{"compound": "Sc4InBiN2", "space_group": "P-6m2", "system": "(11-20) surface, 8.2 Å film", "method": "DFT (PBEsol)", "mean density of states in a window of roughly ±0.2 eV centred on E_F [states/eV per atom]": 0.660}